Computed values

Ge2Si2O7 in C2 was studied in HSE06 hybrid DFT, where its calculated Eg equals 4.48 eV. When Zn3P2 (P42/nmc) is measured, the band gap is 1.5 eV (tetragonal, direct). α-Zn3P2 in P42/nmc was studied in an optimally tuned hybrid with spin-orbit coupling, where its calculated Eg equals 1.18 eV. Within r2SCAN meta-GGA, Hf6NiAlSb in P-62c is found to have a calculated Eg of 0.00 eV. Within r2SCAN meta-GGA, Ti7BeB8C2 in P-3m1 is found to have a calculated Eg of 0.00 eV. Within DD-r²SCANH with spin-orbit coupling, Cu2Mg3S4 in R-3m is found to have a calculated Eg of 3.29 eV. PdHf3O8 in P2 was studied in HSE06 hybrid DFT, where its calculated Eg equals 2.71 eV. Zr3BeB5 in P-62m was studied in r2SCAN meta-GGA, where its calculated Eg equals 0.00 eV. Within DFT (PBEsol), Ho3Pt2Al4 in P-6 (remark: 4f levels left out) is found to have a calculated Eg of 0.00 eV. HgZnSnO4 in P4122 was studied in HSE06 hybrid DFT, where its calculated Eg equals 1.78 eV. Cd3GeO5 in P21 was studied in HSE06 hybrid DFT, where its calculated Eg equals 2.04 eV. Within r2SCAN meta-GGA, Sc3AlO2 in P63/mmc is found to have a calculated Eg of 0.00 eV. Within r2SCAN meta-GGA, Mg2Zr2N in P-3m1 is found to have a calculated Eg of 0.00 eV.